DFT results

Formula	Space group	Functional	Calculated energy gap [eV]
LiScMg2Cr4Si4	Pm	r²SCAN	0.00